Calculated properties

Within PBEsol+DMFT, Ni2AgSb (space group Fm-3m) is found to have a largest lasting moment of a d shell in the paramagnet of 0.068 μB, a largest instantaneous moment of a d shell of 0.930 μB and a mass enhancement of the quasiparticles of 1.350.
Within PBEsol, Hf₂CrN (space group R3̄m) is found to have a net moment of 0.35 μB per atom.